1. Al1 V8 W3 (R3m): r2SCAN meta-GGA bulk modulus K 217 GPa
2. Al2 Hf1 Ta2 (P4/mbm): r2SCAN meta-GGA mean ε2 over 800–2500 nm (interband only, no Drude term) 21
3. iron orthoniobate (FeNbO4) (C2/m): r2SCAN+U Fe 3d PDOS per atom integrated over occupied states 5.6, Fe 3d-band center vs. VBM (occupied states) -5.49 eV, Nb 4d PDOS per atom integrated over occupied states 2.5, Nb 4d-band center vs. VBM (occupied states) -3.73 eV, O 2p PDOS per atom integrated over occupied states 5.0, O 2p-band center vs. VBM (occupied states) -2.55 eV
4. C8H6Br2Cu2N4 (P2_1/c): r2SCAN+rVV10 dE_g/dP 12.7 meV/GPa, calculated volumetric deformation potential of the energy gap -0.25 eV, calculated hydrostatic deformation potential of the lowest direct gap (dE/d ln V) -0.60 eV, bulk modulus −V(∂P/∂V) 19.8 GPa
5. Sn1 Ti1 V2 (Ama2): r2SCAN meta-GGA maximum sphere-projected spin moment 1.65 Bohr magnetons, ΔE (lowest non-altermagnetic order minus lowest altermagnetic order) -35 meV per magnetic atom
6. Ca2 O6 Sc1 Zr1 (P2_1/c): r2SCAN meta-GGA bulk modulus K 146 GPa
7. Sc2MgAu2Zn2Al (P-4m2): r2SCAN meta-GGA magnitude of e²qQ/h at the Zn site 0.130 MHz, highest ν_NQR(Zn) 0.039 MHz, electric field gradient V_zz at Al 0.25 ×10²¹ V/m², quadrupole asymmetry parameter for aluminum 0.00, magnitude of e²qQ/h at the Al site 0.893 MHz, highest ν_NQR(Al) 0.268 MHz
8. Ag1 Br8 Ga2 (C2/m): r2SCAN+rVV10 DOS effective mass m_d* of the conduction band 13 m0, effective density of states for electrons at room temperature 1.2e+21 cm^-3, CB1–CB2 separation within the CBM spin channel 2.88 eV, m_h* 18 m0, hole density-of-states effective mass 12 m0, VB effective density of states at room temperature 9.8e+20 cm^-3